Calculated properties

Q: What does r²SCAN give for CaPd2SbH in Cmcm?
A: The Pd quadrupolar coupling constant C<sub>Q</sub> (absolute value) is 74.4 MHz, the highest zero-field quadrupole resonance frequency of the Pd nuclei is 21.2 MHz, the EFG V<sub>zz</sub> (Sb) is 2.56 ×10²¹ V/m², the Sb-site field-gradient asymmetry parameter is 0.60, the Sb quadrupolar coupling constant C<sub>Q</sub> (absolute value) is 33.6 MHz and the highest zero-field quadrupole resonance frequency of the Sb nuclei is 9.49 MHz.